Simulation summary

| formula | case | functional | remark | O 1s binding energy shift in the initial-state approximation, relative to the O mean in the pristine film [eV] | initial-state O 1s core-level shift (CLS) from the same atom's binding energy in the pristine structure [eV] |
|---|---|---|---|---|---|
| a-InGaZnO4 (cooling rate 3 K/ps) | O atom (bonded to 1 In and 2 Ga; 3.56 Å from the defect) at interstitial H (charge -1; as a hydroxyl; nearest metals Ga at 2.4 Å, In at 2.6 Å, Ga at 2.7 Å, Ga at 2.9 Å and Zn at 3.1 Å) | r2SCAN | not checked against measurements; a learned potential made the glass; metals trap two of the electrons, and in HSE06 such forms are almost never as stable as charge +1; without the cell's charged background, about 0.2 eV higher per unit of positive charge; with the core hole its sign may differ | 0.41 | 0.03 |